RPBE//rev-vdW-DF2 gives the surface reaction CHC(C)O(ads) + O(ads) → CC(C)O(ads) + OH(ads) on Ru(10-15) a barrier height from the separately adsorbed reactants of 1.71 eV. RPBE//rev-vdW-DF2 gives the reaction Rh(EtCp)(chd)* + H* → Rh(chd)* + EtCpH* on Rh(111) (EtCpH: 1-ethylcyclopentadiene, chd: 1,3-cyclohexadiene) (remark: the path may rise further; only an estimate, as no saddle converged) a barrier height from the separately adsorbed reactants of 0.97 eV. optB88-vdW//rev-vdW-DF2 gives the surface reaction NH3(ads) + Cl(ads) → NH2(ads) + HCl(ads) on Mo(110) bearing 8.9 preadsorbed Cl per nm² (surface cell area 1.12 nm²) (remark: the same calculation in rev-vdW-DF2 missed its lab check on clean surfaces' barriers; the layer rearranges into a higher form than its reference, and a lower one may exist; the barrier may be too high, as the path starts above the reactants' lowest state) a barrier height from the separately adsorbed reactants of 1.17 eV. r2SCAN+rVV10//rev-vdW-DF2 predicts that the reaction TiCl4* + Al* → TiCl3* + AlCl* on Al-terminated Al3Ti(110) (remark: the same calculation in rev-vdW-DF2 missed its lab check) has a barrier height from the separately adsorbed reactants of 0.77 eV.